First-principles data

crystal	system	method	remark	encounter complex energy relative to the infinitely separated molecule and glass [eV]
amorphous SiOCN (hydrogen content 11 at.%, cell composition Si$_{40}$O$_{40}$N$_{18}$C$_{10}$H$_{14}$)	reaction Si-N + NH3 → Si-NH2 + H-N of one molecule with one Si-N bond, N bound to 3 Si is displaced from Si with 1 O and 3 N ligands, at a single representative 1.77 Å bond forming Si–N–Si angles of 119° and 122°	r2SCAN on r2SCAN+rVV10 geometries	not checked against measurements; the glass is a bond-switching model	-0.26
borophosphosilicate glass with three B and two P to 14 Si (modelled as Si28B6P4O75)	reaction P=O + HF → P(F)-OH of one molecule with one P=O bond, at one 1.46 Å bond picked for a low transition state and for a low product, with the attacked P bonded to 4 O, and the double bond's O to 1 P	PBE0-D3(BJ) on r2SCAN+rVV10 geometries	not checked against measurements; the glass is a bond-switching model	-0.38
phosphosilicate glass (P/Si molar ratio 0.125, simulated as Si$_{32}$P$_4$O$_{74}$)	reaction Si-O + HBr → Si-Br + H-O of one molecule with one Si-O bond, single site chosen for a low-energy product: bond length 1.63 Å, Si under attack with 4 O neighbors, departing O with 2 Si neighbors and a bond angle of 137°	r2SCAN+rVV10	not checked against measurements; the glass is a bond-switching model	-0.45
amorphous Si$_{30}$B$_8$O$_{72}$ (borosilicate glass, 4 B : 15 Si)	reaction B-O + H2O → B-OH + H-O of one molecule with one B-O bond, at one 1.37 Å bond between the attacked B (bonded to 3 O) and the leaving O (bonded to 1 B and 1 Si, bond angle 124°), selected for its low transition state	r2SCAN+rVV10	not checked against measurements; the glass is a bond-switching model	-0.58
OSG (SiCOH) with a Si-CH$_2$-Si to Si-O-Si ratio of 1:3 (Si$_{32}$C$_{16}$O$_{48}$H$_{32}$ cell)	reaction Si-O + H2O → Si-OH + H-O of one molecule with one Si-O bond, one representative site, d(Si–O) = 1.63 Å, ∠Si–O–Si = 144°, attacked Si bound to 4 O, leaving O to 2 Si	r2SCAN on r2SCAN+rVV10 geometries	not checked against measurements; the glass is a bond-switching model	-0.29
hydrogenated a-SiCN containing 21 atom % H (Si$_{46}$N$_{32}$C$_{26}$H$_{28}$ supercell)	reaction Si-C + H2O → Si-OH + H-C of one molecule with one Si-C bond, one bond chosen for product stability, 1.91 Å long, coordination 2 N + 2 C at the attacked Si and 1 H + 3 Si at the leaving C, angles to the bond at that C 84°, 114°, 122°	rev-vdW-DF2 on r2SCAN+rVV10 geometries	not checked against measurements; the glass is a bond-switching model; this glass's gap and easiest reactions may be those of defects	-0.64
glassy Ta$_2$O$_5$	reaction Ta-O + HF → Ta-F + H-O of one molecule with one Ta-O bond, attack on Ta bonded to 6 O, cleaving one typical 2.07 Å bond to O that links 3 Ta, at 106° and 106° to that bond	r2SCAN on r2SCAN+rVV10 geometries	not checked against measurements; a learned potential made the glass; the search is unsure in glasses with a metal	-0.08
a-SiC:H with 42 at.% H (modeled as Si$_{40}$C$_{44}$H$_{60}$)	reaction Si-Si + NH3 → Si-NH2 + H-Si of one molecule with one Si-Si bond, single reaction site chosen for low E$_{TS}$, 2.47 Å bond, first shell of attacked Si: 3 C and 1 Si, of leaving Si: 3 C and 1 Si, θ at the leaving atom = 101°, 110° and 119° relative to the bond	PBE0-D3(BJ) on r2SCAN+rVV10 geometries	not checked against measurements; the glass is a bond-switching model	0.64
amorphous Al2O3	reaction Al-O + NH3 → Al-NH2 + H-O of one molecule with one Al-O bond, at one 1.91 Å bond picked as typical, with the attacked Al bonded to 5 O, and the leaving O to 4 Al at angles of 91°, 92° and 156° to the bond	PBE0-D3(BJ) on r2SCAN+rVV10 geometries	not checked against measurements; a learned potential made the glass; other bonds change too; the search is unsure in glasses with a metal; the starting state may be no true minimum	0.58
SiN:H (Si-rich, amorphous, H content 13 at.%, model Si$_{52}$N$_{56}$H$_{16}$)	reaction Si-N + NH3 → Si-NH2 + H-N of one molecule with one Si-N bond, at one 1.83 Å bond picked for a low product, with the attacked Si bonded to 3 N and 1 Si, and the leaving N to 3 Si at angles of 114° and 125° to the bond	rev-vdW-DF2 on r2SCAN+rVV10 geometries	not checked against measurements; the glass is a bond-switching model	-0.51
amorphous carbon-doped silicon oxide (SiCOH) with a methyl/Si molar ratio of one third (represented by Si$_{30}$C$_{10}$O$_{55}$H$_{30}$)	reaction Si-CH3 + HCl → Si-Cl + CH4 of one molecule with one Si-CH3 bond, site selected as typical, Si–C distance 1.83 Å, first shell of 3 O and 1 C for the attacked Si, 3 H and 1 Si for the leaving C, Si–C–neighbor angles 109°, 111°, 112°	r2SCAN on r2SCAN+rVV10 geometries	not checked against measurements; the glass is a bond-switching model	0.00
glassy HfSiO$_4$	reaction Si-O + H2O → Si-OH + H-O of one molecule with one Si-O bond, one representative site, d(Si–O) = 1.62 Å, ∠Si–O–Si = 140°, attacked Si bound to 4 O, leaving O to 2 Si	r2SCAN+rVV10	not checked against measurements; a learned potential made the glass; other bonds change too; the search is unsure in glasses with a metal	-1.31
Si$_{27}$C$_{18}$O$_{45}$H$_{54}$ model of porous organosilicate glass (SiCOH) with two methyls for every three silicon atoms	reaction Si-O + HBr → Si-Br + H-O of one molecule with one Si-O bond, one representative site, d(Si–O) = 1.62 Å, ∠Si–O–Si = 141°, attacked Si bound to 4 O, leaving O to 2 Si	r2SCAN+rVV10	not checked against measurements; the glass is a bond-switching model	-0.34
hydrogenated amorphous silicon carbonitride (SiCN:H) with 39% H (modelled as Si36N22C28H54)	reaction Si-H + HF → Si-F + H2 of one molecule with one Si-H bond, at one 1.5 Å bond picked for a low product, with the attacked Si bonded to 1 H, 2 N and 1 C, and the leaving H to 1 Si	r2SCAN on r2SCAN+rVV10 geometries	not checked against measurements; the glass is a bond-switching model	-0.30
fluorine-doped silicate glass (SiOF) with 7 at% F (Si$_{36}$F$_8$O$_{68}$ supercell)	reaction Si-F + HF → Si-F + HF of one molecule with one Si-F bond, at one 1.58 Å bond picked for a low transition state, with the attacked Si bonded to F at 1.58, O at 1.60, O at 1.61 and O at 1.61 Å, and the leaving F to Si at 1.58 Å, the 2nd of 2 such	rev-vdW-DF2 on r2SCAN+rVV10 geometries	not checked against measurements; the glass is a bond-switching model	-0.38
H-free amorphous silicon oxycarbide with 9 at.% C (Si$_{42}$C$_{10}$O$_{64}$ model)	reaction Si-C + NH3 → Si-NH2 + H-C of one molecule with one Si-C bond, at a 1.89 Å scissile bond chosen as representative, where the attacked silicon has 2 O and 2 C ligands and the leaving carbon binds 4 Si, its other bonds at 84°, 103° and 112° to this one	r2SCAN on r2SCAN+rVV10 geometries	not checked against measurements; the glass is a bond-switching model; other bonds change too	0.73
amorphous SiBCN (hydrogen content 8 at.%, cell composition Si$_{28}$B$_{24}$N$_{54}$C$_8$H$_{10}$)	reaction Si-N + H2 → Si-H + H-N of one molecule with one Si-N bond, at one 1.9 Å bond picked for a low product, with the attacked Si bonded to 3 N and 1 C, and the leaving N to 1 B and 2 Si at angles of 103° and 154° to the bond	r2SCAN on r2SCAN+rVV10 geometries	not checked against measurements; the glass is a bond-switching model; other bonds change too; this glass's gap and easiest reactions may be those of defects	1.66
amorphous sp²-bonded BN	reaction B-N + H2 → B-H + H-N of one molecule with one B-N bond, at one 1.48 Å bond picked for a low transition state, with the attacked B bonded to 3 N, and the leaving N to 3 B at angles of 102° and 143° to the bond	PBE0-D3(BJ) on r2SCAN+rVV10 geometries	not checked against measurements; the glass is a bond-switching model	-0.18
glassy Hf$_2$Si$_2$O$_5$N$_2$	reaction Si-N + H2O → Si-OH + H-N of one molecule with one Si-N bond, at one 1.78 Å bond picked for a low transition state and for a low product, with the attacked Si bonded to 3 O and 1 N, and the leaving N to 3 Si at angles of 116° and 120° to the bond	r2SCAN+rVV10	not checked against measurements; a learned potential made the glass; the search is unsure in glasses with a metal	-0.45
amorphous carbon-doped silicon oxide (SiCOH) with a methyl/Si molar ratio of unity (represented by Si$_{22}$C$_{22}$O$_{33}$H$_{66}$)	reaction Si-CH3 + H2O → Si-OH + CH4 of one molecule with one Si-CH3 bond, attack on Si bonded to 3 O and 1 C, cleaving one 1.84 Å bond to C that carries 3 H and 1 Si, at 111°, 111° and 112° to that bond, site chosen for low TS energy	r2SCAN+rVV10	not checked against measurements; the glass is a bond-switching model	-0.45
amorphous Na2Si2O5	reaction Si-O + H2O → Si-OH + H-O of one molecule with one Si-O bond, at one 1.58 Å bond picked as typical, with the attacked Si bonded to 4 O, and the leaving O to 1 Si and 3 Na at angles of 92°, 108° and 132° to the bond	rev-vdW-DF2 on r2SCAN+rVV10 geometries	not checked against measurements; a learned potential made the glass; other bonds change too; the search is unsure in glasses with a metal	0.36
non-crystalline SiOₓ of composition x = 1.75 (Si$_{40}$O$_{70}$ cell)	reaction Si-O + NH3 → Si-NH2 + H-O of one molecule with one Si-O bond, one representative site, d(Si–O) = 1.61 Å, ∠Si–O–Si = 142°, attacked Si bound to 4 O, leaving O to 2 Si	r2SCAN on r2SCAN+rVV10 geometries	not checked against measurements; the glass is a bond-switching model; other bonds change too	-0.29
glassy Si$_4$O$_5$N$_2$	reaction Si-N + NH3 → Si-NH2 + H-N of one molecule with one Si-N bond, one reaction site chosen for its low-lying saddle point, scissile bond 1.81 Å, target Si with a first shell of 2 O and 2 N, leaving N shared by 3 Si at 86° and 150° to the scissile bond	rev-vdW-DF2 on r2SCAN+rVV10 geometries	not checked against measurements; a learned potential made the glass; other bonds change too	-0.93
non-crystalline SiO$_2$ with 1 mol of OH per 6 mol of Si (simulation cell Si$_{36}$O$_{75}$H$_6$)	reaction Si-OH + NH3 → Si-NH2 + H2O of one molecule with one Si-OH bond, one 1.61 Å bond chosen for a low-energy saddle point, first coordination shell 4 O around the attacked Si and 1 H + 1 Si around the leaving O, whose bond angle is 125°	PBE0-D3(BJ) on r2SCAN+rVV10 geometries	not checked against measurements; the glass is a bond-switching model; other bonds change too	-0.29